First-principles data

formula & symmetry & case & method & remark & result \\
\hline
TaN & P-6m2 & dissolved Ag, rich limits set by the pure elements or spontaneous vacancies, ignoring other compounds & RPBE on r²SCAN geometries & the same calculation in r2SCAN missed its lab check & equilibrium activation energy of diffusion by Ta vacancies, from its most stable site (Ta-rich) 5.42 eV; equilibrium activation energy of diffusion by Ta vacancies, from its most stable site (N-rich) 3.53 eV \\
hexagonal Si$_2$Ta & P6$_2$22 & solute Ru atoms, rich limits set by the pure elements or spontaneous vacancies, ignoring other compounds & DFT (r2SCAN) & this method missed its lab check; this route is in doubt & equilibrium activation energy of diffusion by Ta vacancies, from its most stable site (Ta-rich) 9.05 eV; equilibrium activation energy of diffusion by Ta vacancies, from its most stable site (Si-rich) 7.67 eV \\